Formula  Case  Functional  Shortest bond from adsorbate P to surface Si [Å]  Largest change in P-H bond length on adsorption [Å]
PH3/β-Si3N4(10-10) (clean surface)  non-dissociative adsorption, θ = 0.76 nm⁻²  r2SCAN+rVV10  2.34  -0.014